Computed values

* amorphous In-Ga-Zn oxide (In:Ga:Zn = 4:2:3), O atom (of a hydroxyl; neighbours Ga at 1.97 Å (which has 4 O), Zn at 1.97 Å (4 O), In at 2.33 Å (6 O); H at 0.977 Å; 0.98 Å from the defect) at interstitial H (charge -1; as a hydroxyl; nearest metals Ga at 2.4 Å, Zn at 2.5 Å, Ga at 2.8 Å, Ga at 2.9 Å and In at 3.0 Å): HSE06 on r2SCAN geometries (remark: such values missed their lab check; a learned potential made the glass; it may ionize in a larger cell; metals trap two of the electrons, and in HSE06 such forms are almost never as stable as charge +1; includes a lasting rearrangement of the glass) quadrupole coupling C_Q of ¹⁷O -6.12 MHz, field-gradient asymmetry η 0.61
* one Cr atom on free-standing monolayer 1T-SnS2 with one S vacancy in the upper face: r2SCAN+rVV10 (remark: not checked against measurements; a lower state that displaces an atom of the sheet isn't counted) barrier to pass through the sheet from its deepest site 2.21 eV
* AlMe3 adsorbed on hydroxylated rutile SnO2(110), with 4.7 terminal OH and 4.7 bridging OH per nm², coverage 0.78 per nm², intact: RPBE-D3//r2SCAN+rVV10 (remark: not checked against measurements; depends on the slab's thickness; counts from the monomer, though the vapour can be largely dimers; at best metastable, as a reacted form is lower in r2SCAN+rVV10) adsorption energy (negative if bound) -0.99 eV
* YZnSn<sub>2</sub> (P4/nmm, No. 129), r2SCAN structure: LAK + Boltzmann transport with a constant mean free path (remark: the same calculation in r2SCAN missed its lab check) ordinary weak-field Hall coefficient at 295 K (negative if electron-like) (field along a) 3.50 ×10⁻¹⁰ m³/C, ordinary weak-field Hall coefficient at 295 K (negative if electron-like) (field along c) 2.08 ×10⁻¹⁰ m³/C, ordinary weak-field Hall coefficient at 295 K (negative if electron-like) (averaged over directions) 3.03 ×10⁻¹⁰ m³/C
* gaseous AlH2I: PBE0-D3(BJ) Al-H distance (centre to ligand) 1.575 Å, Al-I distance (centre to ligand) 2.473 Å, intrinsic atomic orbital charge on the central Al 0.65 e, Bader charge on the central Al 2.20 e
* Os<sub>2</sub>Al<sub>3</sub> (I4/mmm, No. 139), Os on the Al site (Os<sub>Al</sub>), the 4e Al site: r²SCAN (remark: it's magnetic in only some functionals) relaxation volume (245-site supercell) 2.7 Å³, distance from the defect atom to the nearest Os atom 2.55 Å, displacement of the Os defect atom from the center of its site 0.10 Å, Bader charge of the Os defect atom -0.74 e, local magnetic moment of the Os defect atom along the cell's 0.72 μB
* methylated a-SiO<sub>2</sub> representing SiOCH, with surface densities of 2.8 nm⁻² for Si-CH<sub>3</sub> and 1.4 nm⁻² for OH, bis(cyclopentadienyl)ruthenium adsorbed on a full inhibitor layer of (dimethylamino)trimethylsilane (bound by SiMe3(NMe2) + H* → SiC3H9* + C2H7N; 0.7 per nm²), 1.45 nm² cell: ωB97M-V//r2SCAN+rVV10 (remark: not checked against measurements; one patch of a glass that a learned potential made; the slab may have a lower form) molecular adsorption energy (negative if bound) -0.69 eV
* Al at a Σ = 19 (116)[1-10] symmetric tilt GB in body-centred cubic Mo, one solute atom per 0.61 nm²: RPBE (remark: the same calculation in r2SCAN missed its lab check) segregation energy from a substitutional site in bulk Mo (negative if bound) (most stable site) -0.58 eV
* CoSi<sub>2</sub> (Fm-3m, No. 225), isolated 1.74 nm thick (111) slab, 17 atomic layers, both faces Si-terminated and cut 1.53 Å above the next Si layer: RPBE on rescaled r2SCAN geometries (remark: this method missed its lab check on elements' work functions) work function 5.45 eV
* Os substituting for Mo in free-standing monolayer 2H-MoSe<sub>2</sub>: r2SCAN+rVV10 (remark: such values missed their lab check) transition level above valence band (+2/+1) -0.10 eV, transition level below conduction band (+2/+1) 1.67 eV, transition level relative to the vacuum level (+2/+1) -5.68 eV, transition level above valence band (+1/0) 0.66 eV, transition level below conduction band (+1/0) 0.91 eV, transition level relative to the vacuum level (+1/0) -4.92 eV
* GaSb (F-43m, No. 216), (110) APB, repeated every 30 Å: r²SCAN (remark: not checked against measurements) calculated band gap narrowing 0.172 eV, valence band edge relative to the perfect crystal's 0.160 eV, conduction band edge relative to the perfect crystal's -0.012 eV
* reaction TiCpCl3* + SiI3* → TiCpCl2* + SiClI3* on Si-terminated C54-TiSi2(111): rev-vdW-DF2 (remark: this method puts whole depositions too far uphill) reaction energy (each species adsorbed separately) 0.67 eV
* first transition state in the aqueous cleavage of the Si-N bond of SiF-NH at a corner of the cage Si4(NH)6, whose other corners bear H (a cluster model of silicon nitride) by HF2⁻, 3 further explicit waters, etchant at 1 mol/L, associative path; at this point: Si-F forms and H transfer: B3LYP-D4/C-PCM Si-N distance (bond to the leaving group) 1.729 Å, magnitude of the imaginary frequency 145 cm-1, Si-F distance (forming bond) 2.313 Å, angle between the forming bond and the bond to the leaving group 81 degrees
* Si dangling bond (backed by two Si and one O) with added SH near the interface of HfO2 on Si(001), 0.5 Å into the Si from interface 1, the upper (001) face of Si against HfO2: HISS (remark: one site in one model; the site was built around H, so may be tight; a lower structure may be missing; the passivant also bonds to other atoms; not checked against measurements) binding energy (positive if bound) relative to a free SH radical (charge 0 before and after) 2.99 eV, binding energy (positive if bound) relative to a free SH radical (Fermi level at the VBM of Si) 2.56 eV, binding energy (positive if bound) relative to a free SH radical (Fermi level at mid-gap of Si) 2.99 eV, binding energy (positive if bound) relative to a free SH radical (Fermi level at the CBM of Si) 2.94 eV
* loss of one I atom from adsorbed AlCl2I to the Al/Ir-terminated IrAl(110) surface, leaving AlCl2* and I*: rev-vdW-DF2 (remark: this method missed its lab check) activation barrier from the adsorbed reactant 0.00 eV, energy of the transition state relative to the gas-phase reactant -2.71 eV
* ZnInGaO<sub>4</sub> (R3m, No. 160), substitutional Ag on the In site (Ag<sub>In</sub>): DD-RSH-CAM (remark: less sure for a partly filled d or f shell; a charge may not be stable; the host's gap may be too wide) transition level above valence band (+2/+1) 1.40 eV, transition level below conduction band (+2/+1) 3.06 eV, transition level above valence band (+1/0) 1.60 eV, transition level below conduction band (+1/0) 2.87 eV
* tetragonal (P42/nmc) ZrO2 with La on 6.25% of the cation sites, Si on 3.12% of the cation sites and compensating vacancies on 1.56% of the O sites, stress-free, one quasi-random Zr29La2SiO63 cell: r2SCAN+rVV10 mean Bader charge of La 2.16 e, mean Bader charge of Zr 2.69 e, mean Bader charge of Si 3.31 e, mean Bader charge of O -1.36 e
* an isolated pair of neutral S and W atoms, lowest electronic state found, relative to the separate atoms: scalar-relativistic Hartree-Fock (remark: not checked against measurements) interaction energy (0.6 Å apart) 897.0 eV, interaction energy (0.7 Å apart) 532.1 eV, interaction energy (0.8 Å apart) 329.5 eV
* clean silver (111) surface, ordered monolayer of the thiol C6H5F9S (R-SH → RS* + ½ H2, R = 1H,1H,2H,2H-perfluorohexyl): optB88-vdW on rev-vdW-DF2 geometries (remark: this kind of calculation missed its lab check; without the metal adatoms that real thiolates bind) packing density with the lowest energy per molecule (out of 2.32, 2.78 and 3.47) 2.32 molecules/nm²
* MeSH adsorbed on amorphous Al2O3 with 7.2 OH per nm², coverage 0.90 per nm², intact: r2SCAN+rVV10 (remark: one small patch, and a learned potential made the glass; the surface is metastable, as it has a lower form) net Bader charge on the adsorbate 0.03 e, vacuum level shift on adsorption -0.48 eV
* MgO (Fm-3m), Pt on Mg's site, in its lowest form at each charge: DD-r2SCAN (remark: the supercell may bias an open shell's anisotropy; not checked against measurements) slope of the formation energy with tensile biaxial strain in the (001) plane (charge +1, Fermi level at the valence band top, minimum over orientations) -124 meV/%, slope of the formation energy with tensile biaxial strain in the (001) plane (charge +1, Fermi level at the valence band top, maximum over orientations) 13 meV/%, slope of the formation energy with tensile strain under uniaxial stress along [110] (charge +1, Fermi level at the valence band top, minimum over orientations) -58 meV/%, slope of the formation energy with tensile strain under uniaxial stress along [110] (charge +1, Fermi level at the valence band top, maximum over orientations) 6 meV/%
* ZrO<sub>2</sub> in the polar orthorhombic phase (space group Pca2_1, No. 29) with uncompensated V_O on 1.56% of O sites, (111) film at 0% biaxial strain, Zr32O63 cell: r2SCAN+rVV10 volume per cation site 33.83 Å³, mean polar displacement of the anions from their fluorite sites 0.298 Å, mean in-plane stress (positive if tensile) 0.0 GPa
* a-In–Ga–Zn–O with cation ratio In:Ga:Zn = 1:1:4, Zn atom (bonded to 4 O; to 5 O without the defect; 3.02 Å from the defect) at an O vacancy holding one H (charge +1; as H on metal; the missing O was bonded to 4 Zn; nearest metals Zn at 2.0 Å, Zn at 2.0 Å, Zn at 2.0 Å, Zn at 3.0 Å and Zn at 3.4 Å): LAK on r2SCAN geometries (remark: such values missed their lab check; a learned potential made the glass) quadrupole coupling C_Q of ⁶⁷Zn -5.6 MHz
* CH<sub>3</sub>N(C)CHCH(a) → CH<sub>3</sub>N(C)CHC(a) + H(a) on CoAl(110)-Al/Co: harmonic transition-state theory on RPBE//rev-vdW-DF2 (remark: the program warned about an electronic state) log10 of the forward rate constant in s⁻¹ (200 °C) 11.3, log10 of the forward rate constant in s⁻¹ (300 °C) 11.7, log10 of the forward rate constant in s⁻¹ (400 °C) 12.0, log10 of the backward rate constant in s⁻¹ (300 °C, per site at unit coverages) 7.5